1. HfPd2Cu(100) surface (I4/mmm, #139), 7.9 Å slab: r²SCAN mean NN distance 2.726 Å, slab thickness between the outermost nuclei 5.943 Å, minimum nearest-neighbour distance 2.711 Å
2. CsUHfTe5 (Pmma, #51): HSE06 (remark: doubtful: it includes the strain energy of another functional's geometry) enthalpy of formation -1.10 eV atom⁻¹
3. NaAlI4(100) surface (I-4, #82), 14.3 Å slab: GGA-PBEsol surface energy 0.02 J m⁻²
4. HfTi5N5 (C2/m, #12), W_Hf, on 1 of 4 sublattice sites: r²SCAN mean density of states in a window of roughly ±0.4 eV centred on EF 0.465 states/eV per atom
5. Sc5MoN6 (C2/m, #12), P_N (site 2 of 2), on 1 of 18 sublattice sites: HSE06 (remark: doubtful: the cells may differ in a second way, such as a distortion that only some of them made, so their differences needn't come from the stated change) mean density of states in a window of roughly ±0.4 eV centred on EF 0.171 states/eV per atom
6. PdAgF4(100) surface (C2/m, #12), 10.7 Å slab: HSE06 calculated band gap 0.00 eV
7. In2AlP3(110) surface (Cmc21, #36), 11.9 Å slab: HSE06 calculated band gap 2.37 eV
8. Cd6SSe4Te (C2, #5): HSE06 enthalpy of formation -0.73 eV atom⁻¹
9. Ta4InC2As (P-6m2, #187), neutral In_As, 32-atom supercell: HSE06 mean density of states in a window of roughly ±0.4 eV centred on EF 0.297 states/eV per atom
10. Pt7Ag5 (P2/m, #10), Pd_Ag (next to 5 Ag and 7 Pt), on 1 of 10 sublattice sites: SOGGA mean density of states in a window of roughly ±0.4 eV centred on EF 0.932 states/eV per atom
11. Mo4InGeC2 (P-6m2), Cl substituting for C, 1 in 8: r²SCAN ΔE_sub 2.52 eV
12. MgNi2Si2(100) surface (I4/mmm, #139), 11.4 Å slab: HSE12s mean density of states in a window of roughly ±0.2 eV centred on EF 0.339 states/eV per atom
13. MnFe2ZnN (P4/mmm, #123), Co_Fe, on 1 of 12 sublattice sites: GGA-PBEsol ΔE_sub 0.02 eV
14. Zr2PdAu (P4/mmm, #123), Hg_Au, on 1 of 8 sublattice sites: HSE06 ΔE_sub 0.60 eV
15. Cd6Se5Te (Pmm2, #25), neutral V_Cd (site 4 of 4), 24-atom supercell: TM (remark: doubtful: the moment doesn't fit the electron count, so bands are partly filled on this k-mesh) calculated largest energy gap near the Fermi level 0.838 eV, calculated HOMO-LUMO energy gap ΔEHL 0.000 eV
16. Fe2Co3(0001) surface (R-3m, #166), 12.1 Å slab: LDA magnetic moment per atom 2.05 Bohr magnetons per atom